HSE06 on r2SCAN geometries run on InGaZnO4 quenched into the amorphous state at 270 K ps⁻¹, Ga atom (bonded to 4 O; 3.57 Å from the defect) at an O vacancy holding one H (charge +1; as H on metal; the missing O was bonded to 2 In and 2 Zn; nearest metals Zn at 2.0 Å, Zn at 2.0 Å, In at 2.1 Å, Zn at 3.2 Å and Ga at 3.3 Å) (remark: such values missed their lab check; a learned potential made the glass; includes a lasting rearrangement of the glass) finished: ⁷¹Ga quadrupole coupling constant (C_Q) = 12.5 MHz